[optB88-vdW//rev-vdW-DF2] decomposition of adsorbed CCHCHCCCO to adsorbed CCHCHCC and adsorbed CO on the Mo(111) surface (remark: not checked against measurements): reaction energy for separately adsorbed reactants and products = -0.24 eV
[r²SCAN+rVV10] bare TiN(100) slab, reaction iPrOH → C3H7O* + H* (by C-H scission, with the H going to the surface's N; iPrOH = isopropanol), in-plane cell area 1.16 nm² (remark: not checked against measurements; its electronic state is in doubt): energy of the adsorbed products relative to the separated reactants = 0.11 eV
[HSE06-D3(BJ)//r²SCAN+rVV10] amorphous Ta2O5 with 4.7 OH per nm², reaction [C2H5O]* + Ru(tmm)(CO)3 → [C2H5O]Ru(tmm)(CO)2* + CO (Ru(tmm)(CO)3 = tricarbonyl(trimethylenemethane)ruthenium) at a full inhibitor layer of ethanol (bound by EtOH + OH* → C2H5O* + H2O; 4.7 per nm²), less one molecule per cell,, 1.27 nm² cell (remark: not checked against measurements; one patch of a glass that a learned potential made; the slab has a lower form): energy of the adsorbed products relative to the separated reactants = 0.90 eV, overall energy change of reaction from isolated reactants to isolated products = 1.06 eV
[rev-vdW-DF2] reaction cyclo[C(C(C)(CH2))CHCHC(CO)CHCH]* → cyclo[C(C(C)(CH2))CHCHCCHCH]* + CO* on Ru(10-11) (remark: not checked against measurements): reaction energy for separately adsorbed reactants and products = 0.09 eV
[rev-vdW-DF2] reaction WCp2* + H* → W(Cp)* + CpH* on W(110) (remark: this method puts whole depositions too far uphill): reaction energy for separately adsorbed reactants and products = 0.73 eV
[ωB97M-V//r²SCAN+rVV10] amorphous SiO2 with 4.1 OH per nm², reaction O-H* + HfCp(NMe2)3 → O-Hf(C5H5)(NMe2)2* + HNMe2 (HfCp(NMe2)3 = (cyclopentadienyl)tris(dimethylamido)hafnium) at a full inhibitor layer of trimethoxy(propyl)silane (bound by Si(nPr)(OMe)3 + H* → SiC5H13O2* + CH4O; 2.8 per nm²), less one molecule per cell,, 1.45 nm² cell (remark: not checked against measurements; one patch of a glass that a learned potential made; the slab has a lower form): overall energy change of reaction from isolated reactants to isolated products = -0.85 eV
[rev-vdW-DF2] reaction RhO(EtCp)* → RhO* + (EtCp)* on Rh(211) (remark: this method puts whole depositions too far uphill; a bond is so stretched that an adsorbate may be little more than its pieces): reaction energy for separately adsorbed reactants and products = -0.06 eV
[optB88-vdW//rev-vdW-DF2] reaction Al(N(CH3)2)(iPr-amd)* → Al(iPr-amd)* + N(CH3)2* on Al-terminated θ-CuAl2(001), iPr-amd: N,N'-diisopropylacetamidinate (remark: this method puts whole depositions too far uphill): reaction energy for separately adsorbed reactants and products = 0.54 eV